DFT results

## AlGaBi2V4O16 [P1]
DFT-r2SCAN results
formation energy: -2.3 eV/atom

## Mn2Co2Ni5 [C2/m]
DFT (LDA) results
remark: doubtful: it includes the strain energy of another functional's geometry
formation energy: 0.1 eV/atom

## Ba2Sr2PbGeS8 [Pm]
PET-OMat-S (machine-learned potential) results
formation energy: -1.3 eV/atom

## ScPdCuSn [F-43m]
BLYP results
remark: doubtful: it includes the strain energy of another functional's geometry
formation energy: -0.5 eV/atom

## Co6HfZr2Si6 [I4/mmm]
DFT-HSE06 results
formation energy: -0.7 eV/atom

## RbLiO [Pnma]
DFT (LDA) results
remark: doubtful: it includes the strain energy of another functional's geometry
formation energy: -1.7 eV/atom

## CeP2 [P21/c]
MACE-MPA-0 (machine-learned potential) results
formation energy: -1.0 eV/atom

## Sr4Al5Ga [Amm2]
DFT-HSE06 results
formation energy: -0.3 eV/atom

## PdTl2Br5Cl [I4mm]
DFT-HSE06 results
formation energy: -0.7 eV/atom

## Ca2MgCu4 [I4/mcm]
DFT-PBEsol results
formation energy: 0.0 eV/atom

## V2TiO5 [Cmcm]
DFT-r2SCAN results
formation energy: -2.9 eV/atom

## Po2SO3 [Pn-3m]
DFT (LDA) results
remark: doubtful: it includes the strain energy of another functional's geometry
formation energy: -0.7 eV/atom

## Na2LaYTeS3 [Pm]
DFT-r2SCAN results
formation energy: -2.0 eV/atom

## NdAuSb2 [P4/nmm]
DFT-PBEsol results
formation energy: -0.7 eV/atom

## NiPtAg4Cu10 [Pm]
BLYP results
remark: doubtful: it includes the strain energy of another functional's geometry
formation energy: 0.1 eV/atom

## TaAu2Cu [P4/mmm]
MS1 results
remark: doubtful: it includes the strain energy of another functional's geometry
formation energy: -0.1 eV/atom